DFT results

(001) Ag₂IrZn₈ surface (space group Immm, no. 71), thickness t = 17.0 Å | DFT-HSE06 (remark: doubtful: it includes the strain energy of another functional's geometry) | surface energy: 0.93 J/m²